Simulation summary

[rev-vdW-DF2] CH2C(O)CHCHCH* + O* → CH2C(O)CHCCH* + OH* step on the (110) surface of Mo: length of the breaking C-H bond in the transition state = 1.61 Å, length of the forming H-O bond in the transition state = 1.30 Å, ν_imag of the transition state (magnitude, slab frozen) = 1603 cm^-1, Bader charge on the adsorbate in the transition state (net) = -2.79 e, change in forward activation energy on including zero-point energy = -0.16 eV
[rev-vdW-DF2] the reaction cyclo[C(CH2CH3)CH2CH2CH2CH2CH]* → cyclo[C(CH2CH3)CH2CH2CH2CHCH]* + H* on Ru(10-11): length of the breaking C-H bond in the transition state = 1.41 Å, ν_imag of the transition state (magnitude, slab frozen) = 722 cm^-1, Bader charge on the adsorbate in the transition state (net) = -0.25 e, change in forward activation energy on including zero-point energy = -0.12 eV